{"formula": "ordered ScAs0.5Sb0.5", "sg": "No. 166", "xc": "r2SCAN", "K0 [GPa]": 80}